amorphous SiO2 with 4.1 OH per 100 Å² of surface, reaction OH* + iPrOH → OiPr* + H2O (iPrOH = isopropanol), 1.45 nm² supercell, gas pressure 10 Pa
functional: transition-state theory on rev-vdW-DF2//r2SCAN+rVV10
remark: this method missed its lab check on sticking probabilities; one patch of a glass that a learned potential made; the slab has a lower form
Arrhenius activation energy referenced to the adsorbed state at 250 °C: 1.29 eV
log10 of the surface reaction rate constant relative to the adsorbed state, k in s⁻¹, T = 250 °C: -0.9
log10 kr (reverse reaction, kr in s⁻¹) at 250 °C: 5.9
log10 of the reactive uptake coefficient at 250 °C: -9.0

polar orthorhombic (Pca21) HfO2 with Ce on 12.5% of the cation sites, with the dopants filling adjacent cation planes in turn, normal to the polar phase's b axis, stress-free, Hf28Ce4O64 cell, single domain, axis 1 the long one and 3 along the polarization as counted from fluorite
functional: r2SCAN+rVV10
clamped-ion e33: 0.61 C m⁻²
e33 − e33^(0), with e33^(0) the clamped-ion term: -2.42 C m⁻²
clamped-ion C33: 437 GPa

amorphous HfO2 on amorphous In3GaZn2O8, model's only Zn atom bonded to three O in the amorphous In3GaZn2O8 in a stack
functional: PBEsol on HSE06 geometries
remark: atoms' shifts narrowly missed their lab check; one small model of the interface
initial-state ΔEB(Zn 2p) relative to the mean EB inside amorphous In3GaZn2O8: 0.89 eV

all-amorphous Al2O3-on-SiO2 stack, O atom (bonded to 1 Si at 1.60 Å and 1 Al at 1.71 Å with an angle of 119°; 3.6 Å from the defect's centre; 1.1 Å into the amorphous SiO2 from the interface) at interstitial H (charge -1; 1.5 Å into the amorphous Al2O3 from the interface) in a stack
functional: PBEsol ΔSCF on HSE06 geometries
remark: atoms' shifts narrowly missed their lab check; one small model of the interface; includes this model's interface dipole
O 1s BE shift (reference: mean peak position inside the amorphous Al2O3, defect absent): -0.64 eV
initial-state part of ΔEB(O 1s) w.r.t. the mean EB of interior sites in amorphous Al2O3 with the defect absent: -1.02 eV
core-hole relaxation contribution to the O 1s chemical shift vs. the defect-free a-Al2O3 interior average: 0.38 eV

β-Si3N4(0001) termination carrying 6.0 NH2 + 6.0 NH per nm², N atom (in Cl4H2NSi2; bonded to 2 H and Si; donating an H bond to N) of the adsorbed product of the step N-Si(SiCl3)Cl2* + NH3 → N-Si(SiCl3)Cl(NH2)* + HCl (earlier: Si2Cl6 binds at N-H and loses Cl as HCl; SiCl3 = trichlorosilyl), areal coverage of 0.67 per square nanometer
functional: r2SCAN+rVV10
remark: the product may have lower forms
min. N-H bond distance: 1.01 angstrom
N-H bond length (max): 1.02 angstrom
nitrogen–silicon bond length: 1.69 angstrom
H-bond distance between its own H and the accepting N atom: 2.05 angstrom
height h above the top non-H atom of the adsorbate-free slab: 2.0 angstrom

InP (indium phosphide), Fe replacing In (Fe_In), Δμi = 0 for all elements, relative to the elemental phases
functional: HSE
remark: a hybrid suits this metal reservoir poorly; not checked against measurements
formation energy (EF = Eg/2): 0.81 eV
preferred defect charge q with the electron chemical potential at mid-gap: -1 e
E_form at the VBM (q = 0): 0.94 eV
E_form at the VBM (q = -1): 1.51 eV

indium gallium oxide (amorphous, 3 In per 1 Ga), H atom (neighbours Ga at 1.76 Å (which has 4 O), In at 1.86 Å (4 O); nearest O at 2.58 and 2.61 Å) at an O vacancy holding one H (charge +1; as H on metal; the missing O was bonded to 1 In and 2 Ga; nearest metals Ga at 2.1 Å, In at 2.3 Å, Ga at 2.7 Å, Ga at 3.3 Å and In at 3.5 Å)
functional: r²SCAN
remark: such values missed their lab check, which had only other elements; a learned potential made the glass
quadrupolar coupling C_Q(²H): 0.045 MHz
η (EFG): 0.81

amorphous In-Ga-Zn-O (In:Ga:Zn = 1:3:6), Zn atom (bonded to 4 O; 3.78 Å from the defect) at an O vacancy (charge +2; the missing O was bonded to 2 Ga and 2 Zn; nearest metals Zn at 2.4 Å, Ga at 2.4 Å, Zn at 2.5 Å, Ga at 3.0 Å and Zn at 3.1 Å)
functional: r²SCAN
remark: such values missed their lab check; a learned potential made the glass
⁶⁷Zn quadrupole coupling C_Q (eQV_zz/h): 26.2 MHz
η (EFG): 0.39